Simulation summary

1. tetragonal CrO(PO$_4$) (P4/n): r²SCAN+U+rVV10 shifted to the HSE06 gap refractive index at 589 nm (E ⊥ c) 2.12, refractive index at 589 nm for light polarized along c 2.23
2. triclinic Tl$_2$InTiBr$_6$ (P-1): r²SCAN+U+rVV10 saturation magnetisation μ_0M_s 0.036 T